Calculated properties

## amorphous InGaZnO4 surface at a coverage of 6.9 OH per nm², F atom (in a molecule with no bond to the surface; bonded to Xe; accepting an H bond from O; one of 2 alike) of intact adsorbed XeF2, surface coverage 0.86 nm⁻²
r²SCAN on r²SCAN+rVV10 geometries results
remark: one small patch, and a learned potential made the glass; the surface is metastable, as it has a lower form; at best metastable, as a reacted form is lower
ground-state q_Bader(F): -0.60 e

## one additional F atom incorporated in an amorphous Cu50Ta50 matrix, strongest binding site in one cell, Ta neighbor distances 2.14/2.17/2.24/2.53 Å
r²SCAN results
remark: a learned potential made the glass
F Bader charge: -0.84 e
F partial volume (approx.): 8.0 Å³
maximum atomic displacement in the host (occurring for Ta): 0.54 Å

## AlN(0001) surface with three F atoms per four surface Al atoms, surface F atom (bonded to Al, and to Si of the adsorbate; 0.1 Å below the adsorbate-free surface's top heavy atom) beside intact adsorbed SiCl4, surface coverage 1.00 nm⁻²
r²SCAN on r²SCAN+rVV10 geometries results
remark: the slab has an unscreened polarization field; at best metastable, as a reacted form is lower; a bond of the surface opens
ground-state q_Bader(F): -0.89 e
Bader charge of F with the core hole (hole charge included): -0.11 e

## bare GaN(10-10) surface, F atom (bonded to C; F-C 1.37 Å; one of 4 alike) of intact adsorbed hexafluorobutadiene, surface coverage 1.01 nm⁻²
r²SCAN on r²SCAN+rVV10 geometries results
ground-state q_Bader(F): -0.67 e
Bader charge of F with the core hole (hole charge included): 0.04 e
gain in QTAIM electron population of the adsorbate due to the core hole (exaggerates the charge transfer): 0.36
spread of initial-state F 1s binding-energy shifts over like sites (maximum minus minimum): 0.18 eV

## adsorbate-free Al(111), F atom (in F3S, which has no bond to the surface; bonded to S; F-S 1.68 Å) of reacted SF6 (split into F3S (with no bond to the surface) and 3 × F (on Al)), surface coverage 0.91 nm⁻²
r²SCAN on r²SCAN+rVV10 geometries results
remark: other products may be lower; a charge-transfer final state, so the main line may lie higher
Bader charge of F with the core hole (hole charge included): 0.02 e
gain in QTAIM electron population of the adsorbate due to the core hole (exaggerates the charge transfer): 0.90

## 4H-silicon carbide, arsenic–fluorine complex (As_{Si}–F_{C}), 4H polytype, charge 0, on the Si site with 4 C at 1.89 to 1.90 Å and the C site with 4 Si at 1.89 Å, atom: F with 2 Si at 1.63 to 1.91 Å, part of the defect
r²SCAN results
F Bader charge q (ground state): -0.97 e

## fluorine-terminated m-HfO2(001) with a bridging F density of 7.6 nm⁻², F atom (bonded to Cl; F-Cl 1.66 Å) of intact adsorbed ClF3, surface coverage 0.95 nm⁻²
r²SCAN on r²SCAN+rVV10 geometries results
remark: one of several forms of this termination; the surface is metastable, as it has a lower form; at best metastable, as a reacted form is lower
ground-state q_Bader(F): -0.42 e

## hydroxylated β-Ga2O3(010), with 5.8 terminal OH and 5.8 bridging OH per nm², F atom (in F5W; bonded to W) of the adsorbed product of the step O-H* + WF6 → O-WF5* + HF, coverage 0.73 per nm²
r²SCAN on r²SCAN+rVV10 geometries results
remark: the product may have lower forms
ground-state q_Bader(F): -0.63 e